With r2SCAN, we obtain for Mg<sub>3</sub>Rh<sub>3</sub>Ga<sub>2</sub> (space group Immm) a resistivity times mean free path along worst axis of 26.4 ×10⁻¹⁶ Ω m².
Calculations on Bi<sub>2</sub>MgPdO<sub>6</sub> (space group P2<sub>1</sub>/c) with HSE06 yield a calculated least direct gap of 2.21 eV, a calculated band gap with spin-orbit coupling of 2.06 eV and a calculated least direct gap with spin-orbit coupling of 2.14 eV.
Calculations on HfNbZn<sub>2</sub> (space group P4/mmm) with r2SCAN yield a formation energy of -0.17 eV per atom.
With HSE06, we obtain for Ca<sub>2</sub>Ru<sub>3</sub>O<sub>8</sub> (space group C2/m) a calculated least direct gap of 1.84 eV.
With r2SCAN shifted to the HSE06 gap, we obtain for CaHfO3 (space group I4/mcm) a refractive index at long wavelengths of 1.96, an electronic permittivity of 3.83, a refractive index at 589 nm of 1.99, a birefringence at long wavelengths of 0.032, a birefringence at 589 nm of 0.033 and a Abbe number of 43.
Calculations on Y<sub>4</sub>Sb<sub>3</sub>S (space group Cmmm) with r2SCAN+rVV10 yield a shear modulus of 45.3 GPa, a Young's modulus of 112 GPa, a Poisson ratio of 0.24, a density of 5.70 g/cm³, a hydrostatic bulk modulus of 71.1 GPa and a universal anisotropy index of 0.90.
With r2SCAN, we obtain for Ag<sub>3</sub>SiS<sub>4</sub> (space group Pmn2<sub>1</sub>) a volume of 21.6 Å³ per atom.
Calculations on C<sub>12</sub>H<sub>12</sub>N<sub>6</sub>O<sub>2</sub> (space group P2<sub>1</sub>/c) with r2SCAN+rVV10 yield an electron density of states mass of 3.1 m_e, an effective density of conduction states at 300 K of 1.4e+20 per cm³, a distance to the next conduction band of 0.00 eV, a hole mass of 8.5 m_e, a hole density of states mass of 10 m_e and an effective density of valence states at 300 K of 8.1e+20 per cm³.